Relaxed structures from a DFT study of the aqueous half-reaction [TiOF4]²⁻ + H2O + H⁺ + e⁻ ⇌ [TiF4(OH)(H2O)]²⁻

They can include metastable forms and fragments. Learned potentials proposed many of the starting structures.

A dissolved species (4 F, 3 H, 2 O and 1 Ti atoms, charge -2, doublet), relaxed in B3LYP-D4 in a continuum of water:
10
pbc="F F F"
Ti 0.39 -0.212 -0.099
F 0.171 -0.959 1.668
F -1.212 -1.258 -0.736
F 1.955 0.877 0.552
F 0.213 0.961 -1.622
O -1.049 1.442 0.846
O 1.635 -1.558 -0.875
H -1.531 1.929 0.16
H -1.738 1.065 1.415
H 1.166 -2.286 -1.309

A dissolved species (4 F, 1 H, 1 O and 1 Ti atoms, charge -2, doublet), relaxed in B3LYP-D4 in a continuum of water:
7
pbc="F F F"
Ti -0.118 -0.31 0.26
F -1.847 0.202 1.13
F -1.014 -1.698 -0.685
F 0.763 -0.187 1.945
F 1.616 -0.838 -0.606
O -0.089 1.381 -0.734
H 0.689 1.449 -1.309

A dissolved species (4 F, 3 H, 2 O and 1 Ti atoms, charge -2, doublet), relaxed in B3LYP-D4 in a continuum of water:
10
pbc="F F F"
Ti -0.36 -0.247 -0.122
F 0.706 -0.172 -1.734
F -1.759 0.906 -1.001
F -1.086 0.192 1.611
F 1.076 -1.351 0.765
O -1.432 -1.878 -0.519
O 0.905 1.73 0.304
H 1.303 1.746 1.188
H -1.011 -2.684 -0.185
H 1.657 1.758 -0.308

A dissolved species (4 F, 3 H, 2 O and 1 Ti atoms, charge -2, doublet), relaxed in B3LYP-D4 in a continuum of water:
10
pbc="F F F"
Ti -0.359 -0.249 -0.111
F 0.742 -0.215 -1.701
F -1.743 0.871 -1.053
F -1.128 0.235 1.591
F 1.061 -1.314 0.84
O -1.413 -1.895 -0.487
O 0.891 1.742 0.278
H 1.34 1.747 1.138
H -0.999 -2.69 -0.119
H 1.609 1.768 -0.375

A dissolved species with 12 outer waters (4 F, 27 H, 14 O and 1 Ti atoms, charge -2, doublet), relaxed in B3LYP-D4 in a continuum of water:
46
pbc="F F F"
Ti 0.474 0.166 0.396
F 0.72 0.374 -1.495
F -1.386 0.965 0.269
F 0.4 0.28 2.318
F 2.396 -0.577 0.522
O -0.29 -1.688 0.317
O 1.359 2.275 0.557
H 0.651 2.944 0.432
H 0.373 -2.382 0.48
H 2.077 2.484 -0.092
O -5.305 -0.447 -1.228
H -5.809 -0.648 -2.03
H -4.823 -1.291 -1.008
O -2.495 -2.081 1.729
H -2.344 -2.842 2.308
H -1.627 -1.951 1.235
O 4.045 0.065 -1.466
H 3.453 -0.242 -0.738
H 4.942 -0.149 -1.169
O 3.385 2.711 -1.214
H 4.116 3.183 -0.789
H 3.713 1.784 -1.336
O 2.017 1.668 3.909
H 1.366 1.159 3.368
H 1.998 1.251 4.783
O -1.51 -2.447 -1.968
H -1.029 -2.17 -1.139
H -1.472 -1.647 -2.539
O -1.069 3.604 0.373
H -1.322 2.651 0.314
H -1.296 3.977 -0.492
O -3.885 -2.664 -0.6
H -3.497 -2.497 0.292
H -3.092 -2.615 -1.192
O 4.091 0.721 2.235
H 3.459 1.094 2.886
H 3.51 0.243 1.606
O -3.145 1.229 -1.734
H -3.923 0.647 -1.566
H -2.554 1.106 -0.956
O 2.273 -3.226 0.82
H 2.42 -2.253 0.755
H 2.338 -3.421 1.767
O -1.24 0.011 -3.325
H -1.987 0.461 -2.862
H -0.474 0.184 -2.734

A dissolved species with 12 outer waters (4 F, 27 H, 14 O and 1 Ti atoms, charge -2, doublet), relaxed in B3LYP-D4 in a continuum of water:
46
pbc="F F F"
Ti 0.044 0.226 -0.281
F 1.074 -0.178 -1.884
F -1.179 1.387 -1.398
F -0.723 0.953 1.346
F 1.374 -0.897 0.754
O -1.249 -1.289 -0.388
O 1.413 2.066 -0.111
H 1.999 2.152 0.678
H -1.019 -2.078 0.14
H 1.95 2.217 -0.917
O 2.199 -0.201 3.167
H 1.319 -0.12 3.599
H 1.962 -0.526 2.263
O 1.046 -2.704 -2.851
H 1.156 -1.762 -2.593
H 0.066 -2.797 -2.884
O 0.019 3.285 2.648
H 0.982 3.122 2.63
H -0.337 2.519 2.155
O 1.767 -3.356 -0.215
H 1.712 -2.441 0.149
H 1.541 -3.239 -1.167
O 2.307 2.097 -2.769
H 1.985 1.182 -2.627
H 1.477 2.59 -2.968
O -0.24 3.215 -3.057
H -0.324 4.077 -2.623
H -0.628 2.566 -2.417
O -3.762 1.663 -0.695
H -2.82 1.628 -0.976
H -3.914 0.757 -0.344
O 2.676 2.312 2.305
H 2.594 1.399 2.696
H 3.591 2.593 2.452
O -0.666 -3.821 0.964
H -1.162 -4.497 0.479
H 0.221 -3.792 0.526
O -0.511 0.016 3.88
H -0.663 0.346 2.966
H -0.713 0.774 4.45
O -1.737 -2.497 -2.701
H -1.6 -2.019 -1.828
H -2.263 -3.279 -2.479
O -3.811 -0.974 0.253
H -2.848 -1.106 0
H -4.305 -1.571 -0.328
